First-principles data

Crystal & System & Theory & Remark & Result \\
\hline
clean (10$\bar{1}$0)-oriented InN surface & reaction Zn (adatom) + In (top layer) → Zn (top layer) + In (adatom) (incorporation of an adatom), surface supercell of 1.61 nm² & rev-vdW-DF2//r2SCAN+rVV10 & not checked against measurements & incorporation energy, with negative values meaning that incorporation is favored -0.75 eV \\
clean Si(001) 2×1 & reaction C (adatom) + Si (top layer) → C (top layer) + Si (adatom) (incorporation of an adatom), surface supercell of 2.36 nm² & HSE06-D3(BJ)//r2SCAN+rVV10 & not checked against measurements & incorporation energy, with negative values meaning that incorporation is favored -0.66 eV \\
clean (10$\bar{1}$0)-oriented GaN surface & reaction Ge (adatom) + Ga (top layer) → Ge (top layer) + Ga (adatom) (incorporation of an adatom), surface supercell of 1.32 nm² & r2SCAN+rVV10 & not checked against measurements & incorporation energy, with negative values meaning that incorporation is favored -0.48 eV \\
clean Si(001)-2×1 & reaction Ga (adatom) + Si (top layer) → Ga (top layer) + Si (adatom) (incorporation of an adatom), 2.36 nm² cell & RPBE//r2SCAN+rVV10 & not checked against measurements & incorporation energy, with negative values meaning that incorporation is favored 0.30 eV \\
clean Si(001)-2×1, with its top layer of Sb & reaction Sn (adatom) + Sb (top layer) → Sn (top layer) + Sb (adatom) (incorporation of an adatom), 2.36 nm² cell & rev-vdW-DF2//r2SCAN+rVV10 & not checked against measurements; includes a rearrangement of the surface & incorporation energy (negative if favourable) 0.65 eV \\